First-principles data

4H-carborundum, In replacing C, on the 2b site with 4 Si neighbours at a mean 1.88 Å by DD-RSH-CAM => distance from the In atom to its nearest neighbour, Si (charge +4) 2.38 Å, displacement of the In atom from the lattice site (charge +4) 0.11 Å, distance from the In atom to its nearest neighbour, Si (charge +3) 2.37 Å, displacement of the In atom from the lattice site (charge +3) 0.08 Å, distance from the In atom to its nearest neighbour, Si (charge +2) 2.36 Å, displacement of the In atom from the lattice site (charge +2) 0.02 Å